Computed values

formula; system; method; remark; result
non-crystalline GeS2; one HCl molecule, static geometry at the minimum-energy site of one simulation cell, centre 3.56 Å from the closest atom of the guest-free glass, closest contact H···S = 2.37 Å; r2SCAN+rVV10; "a learned potential made the glass; for the intact gas, which may also react with the glass"; "harmonic vibrational frequency of the guest's highest mode with the glass atoms frozen 2620 1/cm; 2nd highest harmonic frequency of the guest (host atoms fixed) 350 1/cm; rigid-host harmonic frequency ω of guest mode 3 (in descending order of frequency) 330 1/cm; harmonic vibrational frequency of the guest's 4th highest mode with the glass atoms frozen 70 1/cm; harmonic vibrational frequency of the guest's 5th highest mode with the glass atoms frozen 40 1/cm"
non-crystalline Na2Si2O5; one H2O molecule, at one cell's bottleneck, in a ring of 1 Na, 6 Si and 7 O atoms, centred 1.18 Å from the nearest atom of the undisturbed glass, closest contact H to O 1.43 Å, at the transition state; r2SCAN+rVV10; "a learned potential made the glass; bonds of the glass change; for the intact gas, which may also react with the glass; one of the path's saddles is unconfirmed, so the barrier may be too low; a lower path may be missing"; "harmonic vibrational frequency of the guest's 7th highest mode with the glass atoms frozen 410 1/cm; harmonic vibrational frequency of the guest's 8th highest mode with the glass atoms frozen 300 1/cm"